First-principles data

a one-layer-thick CuInP₂S₆ sheet with a CuInP₂S₆-type crystal structure (at +4% biaxial strain, uniform polarization reversal at fixed lattice) was studied in DFT (LDA) (remark: not checked against measurements), where its switching barrier equals 259.19 meV per 10-atom cell.